rev-vdW-DF2 gives C₆H₆ adsorbed on N/Ti-terminated TiN(100) (periodic surface cell of 1.34 square nanometres) a work function for an areal density of 0.7 adsorbates per nm² of 2.97 eV, a mean Bader partial charge summed over each adsorbate, at 0.7 adsorbates per square nanometer of -0.05 e, a work function for an areal density of 1.5 adsorbates per nm² of 2.88 eV, a mean Bader partial charge summed over each adsorbate, at 1.5 adsorbates per square nanometer of -0.07 e, a work function for an areal density of 2.2 adsorbates per nm² of 2.87 eV and a mean Bader partial charge summed over each adsorbate, at 2.2 adsorbates per square nanometer of -0.08 e. RPBE gives titanium impurity at the Σ5 (210)[001] symmetric tilt boundary in fcc iridium (solute coverage 1.21 atoms/nm²) (remark: the same calculation in r2SCAN missed its lab check) a min. E_seg, E(most stable segregation site) − E(most stable site in bulk Ir) of -0.11 eV. LAK on r2SCAN geometries predicts that an O atom (bonded to 1 In, 1 Ga and 2 Zn; 2.50 Å from the defect) at interstitial H (charge -1; as H on metal; nearest metals Zn at 1.7 Å, Ga at 1.8 Å, Zn at 2.2 Å, Ga at 2.9 Å and Ga at 3.1 Å) in amorphous InGaZnO4 of low density (5.53 g/cm³) (remark: such values missed their lab check; a learned potential made the glass; usually not the lowest form at this charge) has a ¹⁷O C_Q of 3.32 MHz. rev-vdW-DF2 predicts that a bilayer of α-In2Se3-type Ga2S3 (fourfold side down) on α-In2Se3-type Ga2S3 (fourfold side up) sliding from AcBbA BcCaB to AcBbA CaAbC stacking (stacking notation starts at the bottom, capitals mark anions) (remark: not checked against measurements) has an a (fixed at the monolayer value) of 3.616 Å, a change in the electrostatic potential discontinuity, top-side minus bottom-side vacuum of 24.6 mV, a switchable P_2D (half the absolute change in vertical dipole per area) of 0.109 pC/m, a second-order 2D elastic constant C11 of a single sheet of 101.8 N/m and a second-order 2D elastic constant C12 of a single sheet of 41.5 N/m. r2SCAN-D4/SMD//B3LYP-D4 predicts that H₂O₂ + Si(OH)₂(GeH₃)₂ → H₂O + Si(OH)₂(GeH₃)(OGeH₃) (in water) (undissociated solutes at 1 mol L⁻¹ in pure water, no explicit solvent molecules) (remark: checked against only a few measurements) has a Gibbs free energy of reaction at 25 °C of -461.9 kJ/mol. LDA predicts that w-GaN:B with B at 4.17% of cation sites ((0001) layer biaxially strained by -3%, one quasi-random Ga₄₆B₂N₄₈ structure, one polar domain) (remark: not checked against measurements) has a piezoelectric tensor component e33 of 0.46 C/m2, a piezoelectric tensor component e31 of -0.74 C/m2, a piezoelectric tensor component e15 of -0.47 C/m2 and a thin-film piezoelectric stress constant e31,f (clamped) of -0.85 C/m2. RPBE gives Ga on Si's site in C54 TiSi2 (Fddd) (remark: not checked against measurements) a relaxation volume of 4.1 Å3, a slope of the defect formation energy versus biaxial strain in the (001) plane (tensile positive) of -49 meV/% and a strain derivative of the defect formation energy under uniaxial tension along [100] of -24 meV/%. PBE0-D3(BJ)//ωB97X-D3(BJ) predicts that the gas-phase dissociative electron attachment e⁻ + ZnEt(iBu) → ZnEt⁻ + iBu (remark: not checked against measurements) has a 0 K thermochemical threshold energy of 2.08 eV.